## 4H-silicon carbide, V_Si–H_i pair, 4H polytype, charge -2, C1 but nearly Cs symmetry, atom: the defect's H, with 1 C as neighbours
r²SCAN results
on-site force constant (stiffest axis, with all other atoms held): 30.2 eV/Å²
on-site force constant (middle axis, with all other atoms held): 3.61 eV/Å²
on-site force constant (softest axis, with all other atoms held): 3.11 eV/Å²
harmonic zero-point energy with H less that with D: 84 meV

## monoclinic IGZO (P2/m, No. 10), Al_Ga, Ga and Zn ordered in rows, charge 0, Cs symmetry, atom: the defect's Al, with 5 O as neighbours
r²SCAN results
on-site force constant (stiffest axis, with all other atoms held): 25.5 eV/Å²
on-site force constant (middle axis, with all other atoms held): 24.4 eV/Å²
on-site force constant (softest axis, with all other atoms held): 12.3 eV/Å²